Within r2SCAN, tetragonal Cu2VO4 (I41/amd, #141) is found to have a theoretical density of 5.13 g/cm3, an E_coh of 5.00 eV/atom and a density of states at the Fermi energy of 0.243 per eV per atom.

Sr2MnRuO6 (I4/m) was studied in r2SCAN+U, where its theoretical density equals 5.91 g/cm3, its decomposition energy ΔE_d (compound minus competing phases) equals -20 meV per atom and its density of states at the Fermi energy equals 0.07 per eV per atom.

orthorhombic InCr3Se2S4 (Imm2, #44) was studied in r2SCAN, where its theoretical density equals 4.53 g/cm3, its decomposition energy ΔE_d (compound minus competing phases) equals 4 meV per atom and its E_coh equals 3.91 eV/atom.

tetragonal Ba4Fe2O7 (P4/mmm, #123) was studied in r2SCAN+U, where its theoretical density equals 5.96 g/cm3 and its decomposition energy ΔE_d (compound minus competing phases) equals 3 meV per atom.

Within r2SCAN, orthorhombic CaMn2B6 (Immm, #71) is found to have a theoretical density of 4.30 g/cm3, an E_coh of 5.53 eV/atom and a density of states at the Fermi energy of 0.224 per eV per atom.

monoclinic CsZn2AlTe4 (P2, #3) was studied in r2SCAN, where its theoretical density equals 4.22 g/cm3 and its E_coh equals 2.75 eV/atom.

tetragonal Na2V2As2O (I4/mmm, #139) was studied in r2SCAN, where its theoretical density equals 4.33 g/cm3, its decomposition energy ΔE_d (compound minus competing phases) equals -23 meV per atom, its E_coh equals 4.01 eV/atom and its density of states at the Fermi energy equals 0.36 per eV per atom.

Ca9Si3Sb2 (Pnma) was studied in r2SCAN, where its theoretical density equals 2.67 g/cm3, its decomposition energy ΔE_d (compound minus competing phases) equals 74 meV per atom and its E_coh equals 3.43 eV/atom.

hexagonal CuVO2 (P63/mmc, #194) was studied in r2SCAN, where its theoretical density equals 5.52 g/cm3, its decomposition energy ΔE_d (compound minus competing phases) equals 120 meV per atom and its E_coh equals 5.42 eV/atom.

tetragonal Li5Co3As4 (P-42m, #111) was studied in r2SCAN, where its theoretical density equals 4.73 g/cm3, its decomposition energy ΔE_d (compound minus competing phases) equals 56 meV per atom, its E_coh equals 3.28 eV/atom and its density of states at the Fermi energy equals 0.46 per eV per atom.

Within r2SCAN+rVV10, K5NaO2Br2 (Amm2) is found to have a theoretical density of 2.64 g/cm3, a decomposition energy ΔE_d (compound minus competing phases) of 13 meV per atom and an E_coh of 2.98 eV/atom.

Within PBE, NaGdF4 (I41/a) is found to have a theoretical density of 4.93 g/cm3, a decomposition energy ΔE_d (compound minus competing phases) of -38 meV per atom and an E_coh of 5.21 eV/atom.

Measurements on CuSbS2 (chalcostibite, Pnma) find a density of 4.95 g/cm³. CuSbS2 (C2/c) (no spin) was studied in r2SCAN, where its theoretical density equals 4.80 g/cm3 and its E_coh equals 3.38 eV/atom.

Within r2SCAN, orthorhombic PaVB4 (Cmmm, #65) is found to have a theoretical density of 8.79 g/cm3, an E_coh of 6.74 eV/atom and a density of states at the Fermi energy of 0.38 per eV per atom.

Within r2SCAN, tetragonal La2Ag2Zn (P4/mbm, #127) is found to have a theoretical density of 7.08 g/cm3, a decomposition energy ΔE_d (compound minus competing phases) of 95 meV per atom, an E_coh of 3.23 eV/atom and a density of states at the Fermi energy of 1.00 per eV per atom.

Within r2SCAN, ThCr2Si2-type SrCo2Si2 (I4/mmm, #139) (spin polarization neglected) is found to have a theoretical density of 5.26 g/cm3, an E_coh of 4.57 eV/atom and a density of states at the Fermi energy of 0.32 per eV per atom.

Within r2SCAN, orthorhombic Ac2Mn2O7 (Cmcm, #63) is found to have a theoretical density of 8.28 g/cm3 and an E_coh of 5.89 eV/atom.

Sr2Mn2O5 (Pbam) was studied in r2SCAN+U, where its theoretical density equals 5.35 g/cm3 and its decomposition energy ΔE_d (compound minus competing phases) equals -20 meV per atom.

tetragonal EuMn2Si2 (I4/mmm, #139) was studied in r2SCAN, where its theoretical density equals 5.89 g/cm3, its decomposition energy ΔE_d (compound minus competing phases) equals -61 meV per atom, its E_coh equals 4.14 eV/atom and its density of states at the Fermi energy equals 0.47 per eV per atom.

tetragonal PbThOSe2 (P4/nmm, #129) was studied in r2SCAN+rVV10, where its theoretical density equals 9.02 g/cm3, its decomposition energy ΔE_d (compound minus competing phases) equals 74 meV per atom and its E_coh equals 5.70 eV/atom.

Experiment gives Cs2TlMoF6 (Fm-3m) a density of 5.32 g/cm³ (elpasolite, powder). Cs2TlMoF6 (Fm-3m) was studied in PBE, where its theoretical density equals 5.17 g/cm3, its decomposition energy ΔE_d (compound minus competing phases) equals 18 meV per atom and its E_coh equals 4.09 eV/atom.

Within r2SCAN, ScSn2NbO6 (R3m) is found to have a theoretical density of 5.64 g/cm3, a decomposition energy ΔE_d (compound minus competing phases) of 127 meV per atom and an E_coh of 5.85 eV/atom.

Within r2SCAN, monoclinic La2TiVO6 (P21/c, #14) is found to have a theoretical density of 6.39 g/cm3 and an E_coh of 6.88 eV/atom.

When SbO2 (cervantite, Pna21) is measured, the density is 6.59 g/cm³. When SbO2 (phase not stated) is measured, the cohesive energy is 4.1853 eV per atom (0 K). β-SbO2 (C2/c, #15) was studied in r2SCAN+rVV10, where its theoretical density equals 6.72 g/cm3, its decomposition energy ΔE_d (compound minus competing phases) equals -92 meV per atom and its E_coh equals 4.40 eV/atom.